DFT results

At the PBE level, B2 PdAl (Pm-3m) shows a stiffness matrix element C44 of 80.53 GPa, a Poisson's ratio (Voigt–Reuss–Hill average) of 0.352, a v_L (polycrystal) of 5.417 km/s, a transverse acoustic velocity v_T in polycrystalline form of 2.589 km/s and a Debye characteristic temperature from elastic data of 354.6 K. At the optB88-vdW level, LiAgCl2 (R-3m) (+1.6% uniaxial strain along [1-100], other dimensions held) shows a lowest zone-center optical phonon frequency (negative if imaginary) of 79.92 cm-1. At the SevenNet-l3i5 (machine-learned potential) level, orthorhombic Ta2NbWMo2 (Cmm2, orthorhombic) (under biaxial strain of +0.5% in the (100) plane) shows an E_strain of 0.638 meV atom⁻¹ and an average of the two in-plane principal stresses (tension taken as positive) of 1.189 GPa. At the HSEsol level, monoclinic NaHZr2O5 (Cm, monoclinic) shows a calculated E_g of 4.27 eV. At the PBE level, IrCuAl6 (P-6m2) shows an E_form of -0.29 eV atom⁻¹. At the r2SCAN level, PbCu3Cr4O12 (R-3) shows a highest spin magnetic moment among all atomic sites of 2.620 μ_B. At the PET-OMat-S (machine-learned potential) level, monoclinic ordered In0.875Al0.125P0.25As0.75 (Pm, monoclinic) (under 2 GPa) shows a cell volume per atom of 27.0 A^3/atom. At the PBE+U level, rhombohedral Eu2Mo2Ni15 (R-3m, rhombohedral) shows a cell volume per atom of 13.4 A^3/atom. At the r2SCAN level, orthorhombic W2Ta3 (Fmmm, orthorhombic) shows a cell volume per atom of 17.1 A^3/atom. At the SevenNet-0 (machine-learned potential) level, hexagonal YNbInC (P63mc, hexagonal) shows a lowest zone-center optical phonon frequency (negative if imaginary) of 41.44 cm-1. According to SevenNet-l3i5 (machine-learned potential), orthorhombic TaTi3Si4 (Pmmm, orthorhombic) has a cell volume per atom of 15.1 A^3/atom. At the PBE level, monoclinic Tl2ZnHfS4 (C2/m, monoclinic) shows a calculated E_g of 1.05 eV.